In2O3 (Pbca) (+1.5% biaxial strain in the (001) plane) was studied in GGA-PBE, where its ΔE vs. the undeformed cell equals 3.614 meV/atom and its average in-plane stress (σ$_{xx}$ + σ$_{yy}$)/2 (tensile > 0) equals 3.138 GPa.

Within PET-OMat-S (machine-learned potential), Fe2CO (R-3m) is found to have an average volume per atom of 10.3 Å^3/atom.

manganese telluride (Fm-3m) was studied in GGA-PBE (remark: not the ground state), where its magnetic moment per atom equals 2.22 μ_B/atom.

BaSrZr$_2$O$_6$ (R3m) ((0001) in-plane biaxial strain of +2.25%) was studied in HSE06@PBE, where its calculated E$_g$^dir equals 4.892 eV.

Within PET-OMAD-S (machine-learned potential), SiTeH$_2$ (P4/mmm) is found to have a ΔE$_f$ of 0.22 eV per atom.

KMgSb (P4/nmm) (-4.5% biaxial strain in the (001) plane, other dimensions held) was studied in rSCAN (remark: doubtful), where its hole effective mass m$_h$* harmonically averaged over directions equals 0.502 m_e.

B-tantalum pentoxide (C2/c) ((010) in-plane biaxial strain of +1.5%) was studied in GGA-PBEsol, where its hole effective mass m$_h$* harmonically averaged over directions equals 2.731 m_e, its ΔE vs. the undeformed cell equals 3.959 meV/atom and its average in-plane stress (σ$_{xx}$ + σ$_{yy}$)/2 (tensile > 0) equals 3.949 GPa.

Cu$_3$V$_2$Sb$_4$ (P6$_3$/mmc) (uniaxial [1-100] strain of -0.75%) was studied in RPBE, where its density of states within about 0.4 eV of the Fermi energy equals 0.496 states/eV per atom, its ΔE vs. the undeformed cell equals 0.486 meV/atom and its longitudinal stress in uniaxial tension (+) or compression (−) equals -1.004 GPa.

Sn$_3$S$_5$Se (P3m1) (under 1 GPa pressure) was studied in DFT-LDA, where its CBM effective mass equals 0.29 m_e.

Measurements on Fe3Si (D03, Fm-3m) find an ordered moment of 2.3 μB (for Fe, B site, approximate, neutron diffraction). triiron silicide (Pm-3n) was studied in GGA-PBEsol, where its density of states within about 0.2 eV of the Fermi energy equals 0.761 states/eV per atom, its spin polarisation of the electronic states near the Fermi level equals -7.05 % and its largest local magnetic moment (spin contribution) equals 2.120 Bohr magnetons.

ScSbSeTe2 (P21/m) (-4.5% biaxial strain in the (001) plane) was studied in GGA-PBE, where its calculated E$_g$^dir equals 0.619 eV.

Within SCAN, B2 AlCo (Pm-3m) (remark: doubtful: the average over energy may be far from the value at the Fermi level itself, and can even change the other way) is found to have a density of states within about 0.2 eV of the Fermi energy of 0.409 states/eV per atom.

GaAlPSb (R3m) (-2.25% biaxial strain in the (0001) plane, other dimensions held) was studied in GGA-PBEsol, where its ΔE vs. the undeformed cell equals 12.03 meV/atom and its average in-plane stress (σ$_{xx}$ + σ$_{yy}$)/2 (tensile > 0) equals -3.692 GPa.

Within LAK, a two-dimensional (2D) nanosheet of germanium selenide (+1.6% in-plane uniaxial strain perpendicular to the shortest lattice vector, other dimensions fixed) (remark: doubtful) is found to have a hole effective mass m$_h$* harmonically averaged over directions of 1.635 m_e.

Lu2MoN2O2 (P-6m2) (at 2.5 GPa) was studied in PW91, where its density of states within about 0.2 eV of the Fermi energy equals 0.277 states/eV per atom.

Cd2SSe (P3m1) (+2.25% biaxial strain in the (11-20) plane, other dimensions held) was studied in PBE+D3(BJ), where its hole effective mass m$_h$* harmonically averaged over directions equals 0.314 m_e.